Y2CF2 in P-3m1, (11-20) slab, 9.1 Å thick film / r2SCAN+D3(BJ) / surface energy σ 1.82 J/m2